Calculated properties

rev-vdW-DF2 run on adsorbed Ta(NH₃)Cl₃ on ε-TaN(101̄1) (N termination) (remark: this method missed its lab check) finished: ΔE_f [Ta(s), HCl(g), NH₃(g), H₂(g) reference] = -6.82 eV
r2SCAN+rVV10//rev-vdW-DF2 run on Rh(EtCp) adsorbed on Rh(211) (remark: the same calculation in rev-vdW-DF2 missed its lab check; the slab's lower magnetic state isn't used) finished: E_form (ref. Rh(s), CH₄(g), H₂(g)) = 5.22 eV
RPBE//rev-vdW-DF2 run on NH₂CH₂CH₂N adsorbed on the Al/Ni termination of NiAl(110) (remark: the same calculation in rev-vdW-DF2 missed its lab check) finished: formation energy (gas-phase references: NH₃, CH₄, H₂) = 2.79 eV
rev-vdW-DF2 run on Mo((CH3)3CN)2 adsorbed on Si-terminated hexagonal MoSi2(10-11) (remark: this method missed its lab check) finished: ΔE_f [Mo(s), CH₄(g), NH₃(g), H₂(g) reference] = 4.38 eV
rev-vdW-DF2 run on B-precovered Ru(0001) (23.6 B per nm²) with adsorbed BCl, cell cross-section 1.02 nm^2 (remark: this method missed its lab check on clean surfaces; the surface itself rearranges; the layer has a lower arrangement that the search missed; the search may have missed a lower arrangement of the layer) finished: formation energy (gas-phase references: BH₃, HCl, H₂) = -2.65 eV, ΔE_ads relative to the clean surface (positive = weaker adsorption) = -0.07 eV
HSE06 (relaxed in HSE06) run on O₂ as a molecular interstitial in an amorphous oxide with cation composition Ga:Zn = 1:2, next to a cavity, relaxed structure at charge 0: triplet-state O₂, first O not metal-bound, second O bound to Zn at 2.48 Å, E_F = E_C, O₂ gas reference (remark: a learned potential made the glass; not checked against measurements, and a related check on crystals missed; without dispersion; one site in one model) finished: formation energy of the defect in the -1 charge state = -0.43 eV
r2SCAN+rVV10//rev-vdW-DF2 run on CH₃CHCH surface species on a NiSi₂(111) slab with silicon termination (remark: the same calculation in rev-vdW-DF2 missed its lab check) finished: energy of formation from CH₄(g) and H₂(g) = 2.56 eV
DD-PBE0 run on amorphous gallium zinc oxide (2:1 Ga:Zn) with one O replaced by N, O position with first-shell Ga at 1.84, 1.86, 1.87 Å in the undefected host, E_F at the CB minimum, (1/2)N₂ and (1/2)O₂ as energy references (remark: a learned potential made the glass; not checked against measurements, and a related check on crystals missed; a single hole may be bound too weakly; one site in one model) finished: formation energy of the defect in the 0 charge state = 4.63 eV